Computed values

compound & symmetry & case & functional & remark & E_seg per Si atom (bulk → relaxed cleavage surface, negative values weaken cohesion) [eV] & relaxed (W_sep − W_sep,pure)/W_sep,pure [%] \\
\hline
Ru & P63/mmc, no. 194 & (0001) cleavage through a layer of substitutional Si on Ru sites, 3.95 Si per nm² or 1 per 4 primitive cells of the plane, neutral cell, cut between atomic planes 2.13 Å apart & r2SCAN+rVV10 on r2SCAN geometries & the same calculation in r2SCAN missed its lab check & -1.04 & -10.1 \\
Cu & Fm-3m, no. 225 & (111) cleavage through a layer of substitutional Si on Cu sites, 4.52 Si per nm² or 1 per 4 primitive cells of the plane, neutral cell, cut between atomic planes 2.06 Å apart & RPBE on rescaled r2SCAN geometries & the same calculation in r2SCAN missed its lab check & -0.31 & -9.7 \\